First-principles data

Cu<sub>2</sub>TiS<sub>3</sub> (C2/m)
functional: DFT (r2SCAN)
isochoric specific heat at 298 K: 0.497 J/(g K)

PuBr3-type neodymium tribromide
functional: r2SCAN+rVV10
isochoric specific heat at 298 K: 0.253 J/(g K)

BaMo<sub>2</sub>O<sub>2</sub>(P<sub>2</sub>O<sub>7</sub>)<sub>2</sub> (P2<sub>1</sub>/c)
functional: r2SCAN+U
isochoric specific heat at 298 K: 0.526 J/(g K)

Ca3As4 (Fdd2)
functional: r2SCAN+rVV10
isochoric specific heat at 298 K: 0.395 J/(g K)